{"formula": "LaMn₂Sn₂", "sg": "I4/mmm, no. 139", "xc": "HISS", "magnetization M [μB/atom]": 0.0}
{"formula": "Ba₅ZnCd₅", "sg": "Amm2, no. 38", "case": "(001)-plane biaxial strain: -1%", "xc": "r²SCAN+SOC", "DOS within ~0.4 eV of EF [states/eV per atom]": 0.865}
{"formula": "Ba2NiAg3Si2", "sg": "P3m1", "case": "at 6 GPa", "xc": "HSEsol+SOC", "DOS within ~0.2 eV of EF [states/eV per atom]": 0.305}
{"formula": "As₄N₆O", "sg": "Pnnm, no. 58", "xc": "MACE-MPA-0 (machine-learned potential)", "volume [Å³ per atom]": 18}